Calculated properties

LiZn$_{2}$AlS$_{4}$ (space group I$\bar{4}$), bands: hse06, direction: fastest, kelvin: 300, field: 100, length: 50, height: 0.15; ensemble Monte Carlo (on r2SCAN's valleys corrected by HSE06, with an input set by hand) (remark: with an input chosen by hand); peak electron drift velocity 1.16 10⁷ cm/s; field strength at which the electron drift velocity rises to 90% of its maximum 61 kV/cm; (v$_{peak}$ − v$_{d}$(2E_peak))/v$_{peak}$ for electrons 11 %; drift velocity of electrons in an electric field of 100 kV/cm 1.15 10⁷ cm/s; mean electron energy ⟨E⟩ (F = 100 kV/cm) 0.133 eV; average electron velocity over the first 50 nm at 100 kV/cm 1.24 10⁷ cm/s
AgBe₂AlTe₄ (space group #82), bands: r2scan, direction: fastest, kelvin: 300, field: 100, length: 50; Monte Carlo on r2SCAN's valleys; peak electron drift velocity 0.87 10⁷ cm/s; field strength at which the electron drift velocity rises to 90% of its maximum 37 kV/cm; (v$_{peak}$ − v$_{d}$(2E_peak))/v$_{peak}$ for electrons 7 %; drift velocity of electrons in an electric field of 100 kV/cm 0.84 10⁷ cm/s; mean electron energy ⟨E⟩ (F = 100 kV/cm) 0.145 eV; average electron velocity over the first 50 nm at 100 kV/cm 0.93 10⁷ cm/s
LiInSeS (space group F$\bar{4}$3m), bands: hse06, direction: fastest, kelvin: 300, field: 100, length: 50; ensemble Monte Carlo (on r2SCAN's valleys corrected by HSE06); peak electron drift velocity 1.09 10⁷ cm/s; field strength at which the electron drift velocity rises to 90% of its maximum 190 kV/cm; electric field at peak electron drift velocity 270 kV/cm; drift velocity of electrons in an electric field of 100 kV/cm 0.64 10⁷ cm/s; mean electron energy ⟨E⟩ (F = 100 kV/cm) 0.056 eV; average electron velocity over the first 50 nm at 100 kV/cm 0.62 10⁷ cm/s
copper aluminum disulfide (space group Pna2$_{1}$), bands: hse06, direction: fastest, kelvin: 300, field: 100, length: 50; ensemble Monte Carlo (on r2SCAN's valleys corrected by HSE06); peak electron drift velocity 1.61 10⁷ cm/s; drift velocity of electrons in an electric field of 100 kV/cm 1.39 10⁷ cm/s; average electron velocity over the first 50 nm at 100 kV/cm 1.91 10⁷ cm/s
K$_{4}$In$_{3}$GaP$_{4}$ (space group Pm), bands: hse06, direction: fastest, kelvin: 300, field: 100, length: 50; ensemble Monte Carlo (on r2SCAN's valleys corrected by HSE06) (remark: with couplings borrowed from higher states, still rising where the simulation ends); peak electron drift velocity 1.17 10⁷ cm/s
PbSn3O8 (space group P2), bands: hse06, direction: fastest, kelvin: 300, field: 300, length: 50; ensemble Monte Carlo (on r2SCAN's valleys corrected by HSE06); peak electron drift velocity 2.86 10⁷ cm/s; field strength at which the electron drift velocity rises to 90% of its maximum 170 kV/cm; average electron velocity over the first 50 nm at 300 kV/cm 3.28 10⁷ cm/s; longitudinal electron mobility (∥ E, Monte Carlo) 450 cm2/V·s
MgInAlS$_{4}$ (space group Imma), bands: hse06, direction: fastest, kelvin: 300, field: 100, length: 50; ensemble Monte Carlo (on r2SCAN's valleys corrected by HSE06); peak electron drift velocity 1.78 10⁷ cm/s; field strength at which the electron drift velocity rises to 90% of its maximum 130 kV/cm; electric field at peak electron drift velocity 190 kV/cm; (v$_{peak}$ − v$_{d}$(2E_peak))/v$_{peak}$ for electrons 24 %; drift velocity of electrons in an electric field of 100 kV/cm 1.37 10⁷ cm/s; mean electron energy ⟨E⟩ (F = 100 kV/cm) 0.087 eV
MgZnS$_{2}$ (space group P$\bar{4}$m2), bands: hse06, direction: fastest, kelvin: 300, field: 100, length: 50, deformation: 0.5; ensemble Monte Carlo (on r2SCAN's valleys corrected by HSE06, with an input set by hand) (remark: with an input chosen by hand); peak electron drift velocity 1.50 10⁷ cm/s; field strength at which the electron drift velocity rises to 90% of its maximum 76 kV/cm; electric field at peak electron drift velocity 98 kV/cm; (v$_{peak}$ − v$_{d}$(2E_peak))/v$_{peak}$ for electrons 43 %; drift velocity of electrons in an electric field of 100 kV/cm 1.51 10⁷ cm/s; mean electron energy ⟨E⟩ (F = 100 kV/cm) 0.254 eV
BeSiS$_{3}$ (space group C222), bands: hse06, direction: fastest, kelvin: 300, field: 20, length: 50; ensemble Monte Carlo (on r2SCAN's valleys corrected by HSE06); peak electron drift velocity 1.44 10⁷ cm/s; field strength at which the electron drift velocity rises to 90% of its maximum 89 kV/cm; (v$_{peak}$ − v$_{d}$(2E_peak))/v$_{peak}$ for electrons 13 %; drift velocity of electrons in an electric field of 20 kV/cm 0.57 10⁷ cm/s; mean electron energy ⟨E⟩ (F = 20 kV/cm) 0.044 eV; average electron velocity over the first 50 nm at 20 kV/cm 0.49 10⁷ cm/s
MgZnO$_{2}$ (space group P$\bar{6}$m2); ensemble Monte Carlo (on r2SCAN's valleys corrected by HSE06); peak electron drift velocity 2.56 10⁷ cm/s; field strength at which the electron drift velocity rises to 90% of its maximum 370 kV/cm; longitudinal electron mobility (∥ E, Monte Carlo) 200 cm2/V·s; mean electron energy ⟨E⟩ (F = 300 kV/cm) 0.147 eV; average electron velocity over the first 50 nm at 300 kV/cm 1.83 10⁷ cm/s; drift velocity of electrons in an electric field of 300 kV/cm 1.94 10⁷ cm/s
PbSb2O6-type SrSb2O6 (space group P-31m), bands: hse06, direction: fastest, kelvin: 300, field: 300, length: 50; ensemble Monte Carlo (on r2SCAN's valleys corrected by HSE06); peak electron drift velocity 1.93 10⁷ cm/s; field strength at which the electron drift velocity rises to 90% of its maximum 480 kV/cm; drift velocity of electrons in an electric field of 300 kV/cm 1.34 10⁷ cm/s; mean electron energy ⟨E⟩ (F = 300 kV/cm) 0.084 eV; average electron velocity over the first 50 nm at 300 kV/cm 1.30 10⁷ cm/s; longitudinal electron mobility (∥ E, Monte Carlo) 88 cm2/V·s
HgCd$_{2}$SeS$_{2}$ (space group Imm2), bands: hse06, direction: fastest, kelvin: 300, field: 100, length: 50; ensemble Monte Carlo (on r2SCAN's valleys corrected by HSE06); peak electron drift velocity 2.00 10⁷ cm/s; field strength at which the electron drift velocity rises to 90% of its maximum 24 kV/cm; average electron velocity over the first 50 nm at 100 kV/cm 3.57 10⁷ cm/s; longitudinal electron mobility (∥ E, Monte Carlo) 860 cm2/V·s
MgCd$_{3}$Se$_{4}$ (space group P$\bar{4}$3m), bands: hse06, direction: fastest, kelvin: 300, field: 100, length: 50; ensemble Monte Carlo (on r2SCAN's valleys corrected by HSE06); peak electron drift velocity 1.73 10⁷ cm/s; drift velocity of electrons in an electric field of 100 kV/cm 0.96 10⁷ cm/s; average electron velocity over the first 50 nm at 100 kV/cm 3.00 10⁷ cm/s
AgGa2AsS2 (space group I-4m2), bands: hse06, direction: fastest, kelvin: 300, field: 100, length: 50; ensemble Monte Carlo (on r2SCAN's valleys corrected by HSE06); peak electron drift velocity 1.86 10⁷ cm/s; field strength at which the electron drift velocity rises to 90% of its maximum 21 kV/cm; electric field at peak electron drift velocity 29 kV/cm; (v$_{peak}$ − v$_{d}$(2E_peak))/v$_{peak}$ for electrons 30 %; drift velocity of electrons in an electric field of 100 kV/cm 0.93 10⁷ cm/s; mean electron energy ⟨E⟩ (F = 100 kV/cm) 0.688 eV
tetragonal germanium disulfide (space group I$\bar{4}$2d), bands: hse06, direction: fastest, kelvin: 300, field: 100, length: 50; ensemble Monte Carlo (on r2SCAN's valleys corrected by HSE06); peak electron drift velocity 0.63 10⁷ cm/s; field strength at which the electron drift velocity rises to 90% of its maximum 320 kV/cm; (v$_{peak}$ − v$_{d}$(2E_peak))/v$_{peak}$ for electrons 13 %; drift velocity of electrons in an electric field of 100 kV/cm 0.28 10⁷ cm/s; mean electron energy ⟨E⟩ (F = 100 kV/cm) 0.046 eV; average electron velocity over the first 50 nm at 100 kV/cm 0.27 10⁷ cm/s
CdZnS$_{2}$ (space group I$\bar{4}$2d), bands: hse06, direction: fastest, kelvin: 300, field: 100, length: 50; ensemble Monte Carlo (on r2SCAN's valleys corrected by HSE06); peak electron drift velocity 1.98 10⁷ cm/s; field strength at which the electron drift velocity rises to 90% of its maximum 52 kV/cm; electric field at peak electron drift velocity 66 kV/cm; (v$_{peak}$ − v$_{d}$(2E_peak))/v$_{peak}$ for electrons 35 %; drift velocity of electrons in an electric field of 100 kV/cm 1.60 10⁷ cm/s; mean electron energy ⟨E⟩ (F = 100 kV/cm) 1.015 eV
Li$_{2}$MgCd$_{4}$SiTe$_{8}$ (space group I$\bar{4}$m2), bands: hse06, direction: fastest, kelvin: 300, field: 100, length: 50; ensemble Monte Carlo (on r2SCAN's valleys corrected by HSE06); peak electron drift velocity 0.88 10⁷ cm/s; field strength at which the electron drift velocity rises to 90% of its maximum 33 kV/cm; (v$_{peak}$ − v$_{d}$(2E_peak))/v$_{peak}$ for electrons 17 %; drift velocity of electrons in an electric field of 100 kV/cm 0.76 10⁷ cm/s; mean electron energy ⟨E⟩ (F = 100 kV/cm) 0.300 eV; average electron velocity over the first 50 nm at 100 kV/cm 1.21 10⁷ cm/s
InAlSe3 (space group Cm), bands: hse06, direction: fastest, kelvin: 300, field: 100, length: 50, height: 0.8; ensemble Monte Carlo (on r2SCAN's valleys corrected by HSE06, with an input set by hand) (remark: with an input chosen by hand); peak electron drift velocity 1.54 10⁷ cm/s; field strength at which the electron drift velocity rises to 90% of its maximum 38 kV/cm; electric field at peak electron drift velocity 51 kV/cm; (v$_{peak}$ − v$_{d}$(2E_peak))/v$_{peak}$ for electrons 30 %; drift velocity of electrons in an electric field of 100 kV/cm 1.09 10⁷ cm/s; mean electron energy ⟨E⟩ (F = 100 kV/cm) 0.621 eV
MgCdTe$_{2}$ (space group R3m), bands: hse06, direction: fastest, kelvin: 300, field: 100, length: 50; ensemble Monte Carlo (on r2SCAN's valleys corrected by HSE06); peak electron drift velocity 1.57 10⁷ cm/s; field strength at which the electron drift velocity rises to 90% of its maximum 21 kV/cm; electric field at peak electron drift velocity 28 kV/cm; (v$_{peak}$ − v$_{d}$(2E_peak))/v$_{peak}$ for electrons 30 %; drift velocity of electrons in an electric field of 100 kV/cm 0.82 10⁷ cm/s; mean electron energy ⟨E⟩ (F = 100 kV/cm) 0.914 eV
Li$_{4}$MgTe$_{3}$ (space group R$\bar{3}$m), bands: hse06, direction: fastest, kelvin: 300, field: 100, length: 50; ensemble Monte Carlo (on r2SCAN's valleys corrected by HSE06); peak electron drift velocity 0.80 10⁷ cm/s; field strength at which the electron drift velocity rises to 90% of its maximum 190 kV/cm; drift velocity of electrons in an electric field of 100 kV/cm 0.51 10⁷ cm/s; mean electron energy ⟨E⟩ (F = 100 kV/cm) 0.056 eV; average electron velocity over the first 50 nm at 100 kV/cm 0.49 10⁷ cm/s; longitudinal electron mobility (∥ E, Monte Carlo) 65 cm2/V·s
MgZnTe$_{2}$ (space group R3m), bands: hse06, direction: fastest, kelvin: 300, field: 100, length: 50; ensemble Monte Carlo (on r2SCAN's valleys corrected by HSE06); peak electron drift velocity 1.52 10⁷ cm/s; field strength at which the electron drift velocity rises to 90% of its maximum 23 kV/cm; average electron velocity over the first 50 nm at 100 kV/cm 2.69 10⁷ cm/s; longitudinal electron mobility (∥ E, Monte Carlo) 820 cm2/V·s